Compound  Symmetry  Case  Functional  Remark  Result
NbWSSe3  P3m1  +2% (0001) biaxial strain  r2SCAN+D3(BJ)  -  density of states N(E) averaged over approximately EF ± 0.2 eV 0.493 states/eV per atom; strain energy 11.46 meV/atom; average of the two in-plane principal stresses (tension taken as positive) 4.414 GPa
LuInGa2O6  P-3m1  -  PBE0  doubtful  calculated smallest direct gap 2.284 eV
KAlHf2O6  Fm-3m  -  DFT (PBE)  -  lowest optical-branch frequency at the BZ center (negative for an imaginary mode) -312.7 cm⁻¹
GaAlP2  P-4m2  +2.4% biaxial strain in the (110) plane  DFT (PBEsol)  without LO-TO splitting  highest optical phonon frequency at Γ 418 cm⁻¹